Calculated properties

We ran DFT-HSE06 on manganese replacing iron (Mn_Fe) in Ni3Fe (P63/mmc, hexagonal) (1 in 6) and found that its density of states N(E) averaged over approximately E_F ± 0.4 eV is 0.240 states/eV per atom, its electron spin polarization in an energy window around E_F is -19.70 %, its total magnetic moment per cell is 34.17 μ_B and its maximum local spin moment is 3.923 μ_B.
We ran DFT-PBEsol on a neutral interstitial argon atom (Ar_i) in Rh2Cd5 (Pbam, orthorhombic) (28-atom cell) and found that its density of states N(E) averaged over approximately E_F ± 0.4 eV is 0.375 states/eV per atom.
When manganese replacing platinum (Mn_Pt) in PtAuAgZn (P4mm, tetragonal) (1 in 8) is calculated with r²SCAN+rVV10, the density of states N(E) averaged over approximately E_F ± 0.4 eV is 0.284 states/eV per atom, the electron spin polarization in an energy window around E_F is -5.96 %, the total magnetic moment per cell is 4.345 μ_B and the maximum local spin moment is 4.219 μ_B.
We ran DFT-PBEsol on Ti2MnIn (P4/mmm, tetragonal) and found that its density of states N(E) averaged over approximately E_F ± 0.4 eV is 0.607 states/eV per atom.